According to DFT-r2SCAN, tetragonal VPd6Cu (P4/mmm) has a bulk modulus of 182 GPa. At the DFT-r2SCAN level, Pd3Pt3In2 (Pmmm) shows a bulk modulus of 188 GPa. According to DFT-r2SCAN, La4In2O (I4/mmm) has a bulk modulus of 56 GPa. At the DFT-r2SCAN level, tetragonal Ta5GeSi2 (I4/mcm) shows a bulk modulus of 225 GPa.